At the rev-vdW-DF2 level, the reaction CH₃CH₂OH* → CH₂CH₂OH* + H* on Ru(0001) precovered with 1.3 hfac per nm² (1.59 nm² cell, hfac: hexafluoroacetylacetonate) shows a C-H distance in the transition state (breaking bond) of 1.55 Å, a magnitude of the transition state's imaginary frequency (rigid slab) of 971 cm-1, a net Bader charge on the adsorbate in the transition state of -0.04 e and a zero-point correction to the forward barrier of -0.16 eV. At the rev-vdW-DF2 level, the reaction Mo(CH2CHCH2)Cp(CO)2* → Mo(cyclo[CCHCHCHCH])(CH2CHCH2)(CO)2* + H* on Mo(110) precovered with 11.4 O per nm² (1.75 nm² cell) (remark: the layer has a lower arrangement that the search missed; the layer rearranges into a higher form than its reference, and a lower one may exist) shows a C-H distance in the transition state (breaking bond) of 1.49 Å, a magnitude of the transition state's imaginary frequency (rigid slab) of 560 cm-1, a net Bader charge on the adsorbate in the transition state of -1.61 e and a zero-point correction to the forward barrier of -0.14 eV. According to rev-vdW-DF2, the reaction CoCp(CO)2* → Co(cyclo[CCHCHCHCH])(CO)2* + H* on Si-terminated CoSi2(111) precovered with 6.1 Co per nm² (1.49 nm² cell) has a C-H distance in the transition state (breaking bond) of 1.63 Å, a magnitude of the transition state's imaginary frequency (rigid slab) of 600 cm-1, a net Bader charge on the adsorbate in the transition state of -0.66 e and a zero-point correction to the forward barrier of -0.12 eV. At the rev-vdW-DF2 level, the reaction Rh(MeCp)(chd)* → Rh(cyclo[C(CH2)CHCHCHCH])(chd)* + H* on Rh(211) precovered with 11.2 H per nm² (1.78 nm² cell, chd: 1,3-cyclohexadiene) (remark: the saddle has no imaginary mode on a rigid slab) shows a C-H distance in the transition state (breaking bond) of 1.71 Å, a net Bader charge on the adsorbate in the transition state of 0.09 e and a zero-point correction to the forward barrier of -0.11 eV. According to rev-vdW-DF2, the reaction Ni(EtCp)2* → Ni(cyclo[C(CHCH3)CHCHCHCH])(EtCp)* + H* on Al/Ni-terminated NiAl(110) precovered with 2.4 (EtCp) per nm² (1.64 nm² cell) (remark: the barrier may be too high, as the path starts above the reactants' lowest state; the layer rearranges into a higher form than its reference, and a lower one may exist; the search may have missed a lower arrangement of the layer) has a C-H distance in the transition state (breaking bond) of 1.72 Å, a magnitude of the transition state's imaginary frequency (rigid slab) of 1002 cm-1, a net Bader charge on the adsorbate in the transition state of -0.11 e and a zero-point correction to the forward barrier of -0.19 eV. At the rev-vdW-DF2 level, Ir(acac)3 + O → Ir(CH₃C(O)CHC(CH₂)O)(acac)2 + OH (reactants and products adsorbed on Ir(100)) (acac: acetylacetonate) (remark: the barrier may be too low, as DFT didn't follow the whole path) shows a C-H distance in the transition state (breaking bond) of 1.56 Å, a H-O distance in the transition state (forming bond) of 1.09 Å, a magnitude of the transition state's imaginary frequency (rigid slab) of 368 cm-1, a net Bader charge on the adsorbate in the transition state of -1.03 e and a zero-point correction to the forward barrier of -0.11 eV. At the rev-vdW-DF2 level, the reaction Ni(tmeda)Cl2* → Ni(CH3N(CH2)CH2CH2N(CH3)CH3)Cl2* + H* on Ni/Si-terminated NiSi(111) precovered with 2.6 N(CH3)2 per nm² (1.54 nm² cell, tmeda: tetramethylethylenediamine) (remark: the barrier may be too low, as DFT didn't follow the whole path) shows a C-H distance in the transition state (breaking bond) of 1.56 Å, a magnitude of the transition state's imaginary frequency (rigid slab) of 805 cm-1, a net Bader charge on the adsorbate in the transition state of -0.55 e and a zero-point correction to the forward barrier of -0.23 eV. According to rev-vdW-DF2, the reaction Cu(P(CH3)3)(Cp)* → Cu(cyclo[CCHCHCHCH])(P(CH3)3)* + H* on Al-terminated θ-CuAl2(001) precovered with 2.7 CH3CH(CH2)CH3 per nm² (1.83 nm² cell) (remark: the barrier may be far too high, as the path may not begin at the reactant's lowest pose; the surface itself rearranges; the search may have missed a lower arrangement of the layer) has a C-H distance in the transition state (breaking bond) of 1.55 Å, a magnitude of the transition state's imaginary frequency (rigid slab) of 1211 cm-1, a net Bader charge on the adsorbate in the transition state of -1.57 e and a zero-point correction to the forward barrier of -0.17 eV. According to rev-vdW-DF2, the elementary step CH₂CHC* + * → CHCHC* + H* on Ni₂Al₃(10-11) with Al termination has a C-H distance in the transition state (breaking bond) of 1.59 Å, a magnitude of the transition state's imaginary frequency (rigid slab) of 1201 cm-1, a net Bader charge on the adsorbate in the transition state of -3.13 e and a zero-point correction to the forward barrier of -0.19 eV. At the rev-vdW-DF2 level, *CH₂CCHC(CH₂)O → *CH₂C(O)CHCCH + *H on the Al/Ru-terminated RuAl(110) facet shows a C-H distance in the transition state (breaking bond) of 1.52 Å, a magnitude of the transition state's imaginary frequency (rigid slab) of 790 cm-1, a net Bader charge on the adsorbate in the transition state of -1.69 e and a zero-point correction to the forward barrier of -0.14 eV.